Zn2CdTe3 (space group Cc) / r2SCAN+rVV10 and r2SCAN / elastic stiffness constant C46: -7.1 GPa
LaAlTe2 (space group Pm) / r2SCAN+rVV10 and r2SCAN / elastic stiffness constant C11: 77.5 GPa / elastic stiffness constant C12: 39.2 GPa / elastic stiffness constant C13: 32.8 GPa / elastic stiffness constant C22: 91.2 GPa / elastic stiffness constant C23: 31.2 GPa / elastic stiffness constant C33: 106 GPa
alumina trihydrate (space group P212121) / DFT (r2SCAN) / elastic stiffness constant C11: 200 GPa / elastic stiffness constant C12: 51.3 GPa / elastic stiffness constant C13: 23.2 GPa / elastic stiffness constant C22: 234 GPa / elastic stiffness constant C23: 24.8 GPa / elastic stiffness constant C33: 269 GPa
chalcopyrite MgSnAs2 (space group I-42d) / r2SCAN+rVV10 and r2SCAN / elastic stiffness constant C11: 76.2 GPa / elastic stiffness constant C12: 43.8 GPa / elastic stiffness constant C13: 45.5 GPa / elastic stiffness constant C33: 74.0 GPa / elastic stiffness constant C44: 34.9 GPa / elastic stiffness constant C66: 31.5 GPa